Simulation summary

NaOsBr6 [C2/c] by r2SCAN+rVV10 → electron band mass 2.80 m_0
NaV2O4 [Pmmn] by r2SCAN+U → electron band mass 2.90 m_0
C6H4N2S2 [P21/c] by r2SCAN+rVV10 → electron band mass 3.70 m_0
BaYAuTe3 [Pnma] by r2SCAN+rVV10 → electron band mass 0.70 m_0
GaICl [C2/m] by r2SCAN+rVV10 → electron band mass 0.77 m_0
Ba3Y2O6 [I4/mmm] by r²SCAN → electron band mass 1.30 m_0
Ca2FeAl2HSi4BO16 [P-1] by r2SCAN+U → electron band mass 27.00 m_0
RaPH [R3m] by r2SCAN+rVV10 → electron band mass 0.48 m_0
Cs2Nb4O11 [Imma] by r²SCAN → electron band mass 3.30 m_0
TlBr2Cl [Pnna] by r2SCAN+rVV10 → electron band mass 0.60 m_0
Bi2FeInO6 [R3] by r2SCAN+U → electron band mass 15.00 m_0
FeV3O8 [P-1] by r2SCAN+U → electron band mass 25.00 m_0
CaNb4O11 [P6322] by r²SCAN → electron band mass 2.90 m_0
X2-erbium monosilicate [C2/c] by r²SCAN → electron band mass 0.52 m_0
NaYGeCl6 [P-31c] by r2SCAN+rVV10 → electron band mass 5.10 m_0
Mn3FeSn2(PO4)6 [P1] by r2SCAN+U → electron band mass 5.20 m_0
Na2TlReCl8 [P2/m] by r2SCAN+rVV10 → electron band mass 0.47 m_0
YCrMoO6 [P-31c] by r2SCAN+U → electron band mass 2.20 m_0
CdReO4I [C2/m] by r²SCAN → electron band mass 5.30 m_0
Rb2PbBr4 [Pbam] by r2SCAN+rVV10 → electron band mass 0.79 m_0
Y2Ag2NpS6 [C2/m] by r²SCAN → electron band mass 6.60 m_0
Tutton salt Rb2Zn(SO4)2·6H2O by r²SCAN → electron band mass 0.52 m_0
C13H17N3O [P21] by r2SCAN+rVV10 → electron band mass 9.30 m_0
Cs6MgBr8 [Fm-3m] by r2SCAN+rVV10 → electron band mass 0.49 m_0